DFT results

Within rev-vdW-DF2//r2SCAN+rVV10, the reaction [C11H19O2]* + HfCp(NMe2)3 → NMe2* + [C11H19O2]Hf(C5H5)(NMe2)2* (HfCp(NMe2)3 = (cyclopentadienyl)tris(dimethylamido)hafnium) at a full inhibitor layer of 2,2,6,6-tetramethyl-3,5-heptanedione (enol) (bound by Hthd + OH* → C11H19O2* + H2O; 1.4 per nm²), less one molecule per cell, on a-SiO2 with a surface OH coverage of 4.1 per nm² (1.45 nm² surface unit cell) (remark: not checked against measurements; one patch of a glass that a learned potential made; other bonds change too; the slab has a lower form) is found to have an E(adsorbed products) − E(separated reactants) of -1.87 eV.